First-principles data

HgSbSe3, sheet by PBE → electron effective mass 0.14 electron masses
SnSi2Ge3 in Pmn21 by r2SCAN (remark: doubtful: the gap is so narrow that the bands may be inverted) → electron effective mass 0.28 electron masses
monoclinic H₄MgCdO₄ in C2/m by PBE+D3(BJ) → electron effective mass 0.37 electron masses
Li2Sr6SbAsO12 in R-3 by r2SCAN → electron effective mass 0.47 electron masses
Al2AsSb in R3m by PBE → electron effective mass 0.09 electron masses
rhombohedral indium(II) telluride in R3m, two-dimensional (2D) nanosheet, number of layers: 1 by r²SCAN+D3(BJ) → electron effective mass 0.35 electron masses
trigonal Ga₂BAl₃As₆ in P31m by mBJ → electron effective mass 0.14 electron masses
In2SeS in P3m1, sheet, 3 layers by LDA → electron effective mass 0.15 electron masses
monoclinic Sc₂TaNbO₈ in P2 by PBE → electron effective mass 1.99 electron masses
triclinic Ca₈P₂SbAsI₄ in P-1 by PBE+D3(BJ) (remark: doubtful) → electron effective mass 0.46 electron masses
rhombohedral yttrium indate in R32 by PBEsol → electron effective mass 0.32 electron masses
GaAl4As5 in Imm2 by PBE → electron effective mass 0.09 electron masses
orthorhombic antimony(III) selenide in Pnma, two-dimensional (2D) nanosheet, number of layers: 1 by PBE+D3(BJ) (remark: doubtful) → electron effective mass 0.14 electron masses
monoclinic InAlO₃ in Cm by PW91 → electron effective mass 0.24 electron masses
monoclinic MoTeSe in C2/m, two-dimensional (2D) nanosheet, number of layers: 1 by r²SCAN+D3(BJ) → electron effective mass 0.52 electron masses
triclinic Sn₃SiSSe₇ in P1 by r²SCAN+D3(BJ) → electron effective mass 0.33 electron masses